cubic Ba1 Nb1 O6 Si1 Sr1 [F-43m] by GGA-PBEsol -> volume 12 Å³ per atom
trigonal Pb2 S1 Sb2 Te4 [P-3m1], temperature: 600, bands: hse06 by Boltzmann transport with scattering in proportion to the density of states (r2SCAN's bands fitted to HSE06's, without spin-orbit coupling) -> Seebeck coefficient without doping at 600 K, with scattering in proportion to the density of states 261 μV/K
CaBi2Se4 [Pnma] by r2SCAN meta-GGA -> density 6.41 g/cm³, energy above competing phases 53 meV/atom, cohesive energy 3.31 eV/atom
rhombohedral C4 N1 Ti5 [R-3m] by isotropic Eliashberg theory in r2SCAN -> superconducting temperature by isotropic Eliashberg theory 0.6 K
Sb4SiS7 [P-3m1] by r2SCAN with the gap of HSE06, with independent particles -> film's extinction coefficient k at 193 nm 2.00, film's refractive index n at 193 nm 1.21
tetragonal As1 Bi1 Ga2 [I-42d] by r2SCAN+rVV10 -> density 6.60 g/cm³, energy above competing phases 33 meV/atom, cohesive energy 3.10 eV/atom, states at Fermi level 0.00 per eV per atom
tetragonal Cu1 Na3 O2(001) surface [P42/mnm] by r2SCAN meta-GGA -> surface energy 0.4 J/m²
orthorhombic Al4 Pr1 Ru1 [Pmma] by r2SCAN meta-GGA -> shear modulus 62 GPa, Young's modulus 153 GPa
chalcopyrite CdSiAs2 [I-42d] by r2SCANh, of the electrons alone, at long wavelengths -> birefringence 0.020, refractive index 3.243
tetragonal Cu1 In2 P1 S2 [I-4m2], temperature: 300 by HSE06 hybrid DFT -> lattice thermal conductivity along c at 300 K by the Boltzmann equation in HSE06 7.24 W/(m K)
HgZn2Te3 [Cc] by a fit to the RPA's screening (on r2SCAN's bands) -> inverse range of the screening 1.15 Å⁻¹
tetragonal Cu1 Si2 Zr1 [P4/nmm] by r2SCAN meta-GGA -> energy of formation -0.5 eV per atom